Calculated properties

[MoO₃(C₂H₃O₂)₂(H₂O)]²⁻(aq), distorted octahedral, singlet, ligand bound by 2 carboxyl O; ligand, in any protonation state: acetate by B3LYP-D4/C-PCM with no outer waters → length of the bond between Mo and the carboxyl O of the ligand 2.247 Å, Mo–O(oxo) bond distance 1.743 Å, Mo–O(water) bond distance 2.309 Å